Within PBEsol, the Co2NiSi6(100) surface (space group I4/mmm, #139) (3.8 Å film) is found to have a work function Φ of 4.7 eV.
Within r2SCAN, the marcasite FeTe2(010) surface (12.5 Å film) (remark: doubtful) is found to have a work function Φ of 4.9 eV.
The (10-11) surface of Au4Ag (space group R-3m) (10.1 Å film) was studied in PBE+D4, where its work function Φ equals 5.0 eV.
the ThRu2Ge2(100) surface (space group I4/mmm, #139) (4.2 Å film) was studied in r2SCAN, where its work function Φ equals 4.5 eV.
Within PBE, iodine on the sulfur site in a sheet of HfSSe (25% I) (remark: doubtful) is found to have a work function Φ of 4.5 eV.
the WCu(010) surface (space group Cmme, #67) (8.2 Å film) was studied in LDA, where its work function Φ equals 4.8 eV.
the TiCoSi(100) surface (space group Pnma, #62) (6.1 Å film) was studied in r2SCAN, where its work function Φ equals 4.7 eV.
The (111) surface of PtIn2 (space group Fm-3m) (11.0 Å film) was studied in PBE, where its work function Φ equals 3.9 eV.